DFT results

Crystal & Case & Theory & Remark & Cr–As interatomic distance (4 closest As neighbours) [Å] \\
\hline
cubic AsB & Cr$_{B}$ center, uncharged, 3 unpaired e⁻ & GGA-PBEsol & from a small supercell, whose images affect the defect strongly & 2.29 \\